| Compound | Space group | Functional | Reflectance at 450 nm [%] | Reflectance at 550 nm [%] | Reflectance at 633 nm [%] | Reflectance at 650 nm [%] |
|---|---|---|---|---|---|---|
| Ni3AuN | Pm-3m | DFT (r2SCAN) | 38 | 40 | 38 | 40 |
| orthorhombic Ba2Pd3Zn | Pmm2 | DFT (r2SCAN) | 44 | 43 | 43 | 43 |
| monoclinic Mg8ZnGa2 | C2/m | DFT (r2SCAN) | 81 | 78 | 76 | 75 |
| trigonal AsP | P3m1 | r²SCAN+rVV10 | 36 | 34 | 35 | 35 |